PdInSn3 [C2/m]
functional: DFT (r2SCAN)
reflectance (450 nm): 73 %
reflectance (550 nm): 73 %
reflectance (633 nm): 74 %
reflectance (650 nm): 74 %

Bi2In2Se5 [P-3m1]
functional: r2SCAN+rVV10
reflectance (450 nm): 48 %
reflectance (550 nm): 48 %
reflectance (633 nm): 49 %
reflectance (650 nm): 48 %

Zr5In4Ga [P4/mmm]
functional: DFT (r2SCAN)
reflectance (450 nm): 46 %
reflectance (550 nm): 45 %
reflectance (633 nm): 49 %
reflectance (650 nm): 49 %

Zr6AgAl [I4/mmm]
functional: DFT (r2SCAN)
reflectance (450 nm): 52 %
reflectance (550 nm): 55 %
reflectance (633 nm): 61 %
reflectance (650 nm): 61 %

Y2MgCu3Ge4 [P-4m2]
functional: DFT (r2SCAN)
reflectance (450 nm): 50 %
reflectance (550 nm): 51 %
reflectance (633 nm): 54 %
reflectance (650 nm): 54 %

BaSrMg2Ge2 [P4mm]
functional: DFT (r2SCAN)
reflectance (450 nm): 51 %
reflectance (550 nm): 52 %
reflectance (633 nm): 47 %
reflectance (650 nm): 46 %

CuPtSe3 [C2/m]
functional: DFT (r2SCAN)
reflectance (450 nm): 51 %
reflectance (550 nm): 48 %
reflectance (633 nm): 47 %
reflectance (650 nm): 47 %

Hf2NbRu5B2 [P4/mbm]
functional: DFT (r2SCAN)
reflectance (450 nm): 56 %
reflectance (550 nm): 56 %
reflectance (633 nm): 56 %
reflectance (650 nm): 56 %

Sc6C2O3N [C2/m]
functional: DFT (r2SCAN)
reflectance (450 nm): 29 %
reflectance (550 nm): 26 %
reflectance (633 nm): 20 %
reflectance (650 nm): 19 %

CaZn3Ge2 [C2/m]
functional: DFT (r2SCAN)
reflectance (450 nm): 59 %
reflectance (550 nm): 56 %
reflectance (633 nm): 56 %
reflectance (650 nm): 55 %

HfCl3 [P6_3/mcm]
functional: r2SCAN+rVV10
reflectance (450 nm): 9 %
reflectance (550 nm): 35 %
reflectance (633 nm): 37 %
reflectance (650 nm): 37 %

TiRhIrCu [Pmmm]
functional: DFT (r2SCAN)
reflectance (450 nm): 67 %
reflectance (550 nm): 66 %
reflectance (633 nm): 62 %
reflectance (650 nm): 62 %

ZrAs [Fm-3m]
functional: DFT (r2SCAN)
reflectance (450 nm): 41 %
reflectance (550 nm): 39 %
reflectance (633 nm): 35 %
reflectance (650 nm): 35 %

Hf2NbCo [P4/mmm]
functional: DFT (r2SCAN)
reflectance (450 nm): 51 %
reflectance (550 nm): 56 %
reflectance (633 nm): 60 %
reflectance (650 nm): 59 %

BaAuP [Cmcm]
functional: r2SCAN+rVV10
reflectance (450 nm): 38 %
reflectance (550 nm): 35 %
reflectance (633 nm): 36 %
reflectance (650 nm): 35 %

Li(O2)4 [R-3m]
functional: r2SCAN+rVV10
reflectance (450 nm): 14 %
reflectance (550 nm): 8 %
reflectance (633 nm): 4 %
reflectance (650 nm): 3 %

Cu5Zn2Ge [I4/mmm]
functional: DFT (r2SCAN)
reflectance (450 nm): 52 %
reflectance (550 nm): 70 %
reflectance (633 nm): 72 %
reflectance (650 nm): 72 %

CaRhGe2 [Immm]
functional: DFT (r2SCAN)
reflectance (450 nm): 43 %
reflectance (550 nm): 47 %
reflectance (633 nm): 50 %
reflectance (650 nm): 51 %

Ti5CO2N2 [R-3m]
functional: DFT (r2SCAN)
reflectance (450 nm): 48 %
reflectance (550 nm): 69 %
reflectance (633 nm): 79 %
reflectance (650 nm): 80 %

Mg6Ag10Ga [P-31m]
functional: DFT (r2SCAN)
reflectance (450 nm): 78 %
reflectance (550 nm): 75 %
reflectance (633 nm): 76 %
reflectance (650 nm): 77 %

Ti3IrGa2 [P4/mmm]
functional: DFT (r2SCAN)
reflectance (450 nm): 50 %
reflectance (550 nm): 54 %
reflectance (633 nm): 57 %
reflectance (650 nm): 57 %

YCuZn4 [Pmma]
functional: DFT (r2SCAN)
reflectance (450 nm): 58 %
reflectance (550 nm): 56 %
reflectance (633 nm): 59 %
reflectance (650 nm): 58 %

Mn2MoAl [Fm-3m]
functional: DFT (r2SCAN)
reflectance (450 nm): 50 %
reflectance (550 nm): 51 %
reflectance (633 nm): 47 %
reflectance (650 nm): 48 %

Cu2HgGeTe2Se2 [C2]
functional: r2SCAN+rVV10
reflectance (450 nm): 31 %
reflectance (550 nm): 32 %
reflectance (633 nm): 32 %
reflectance (650 nm): 33 %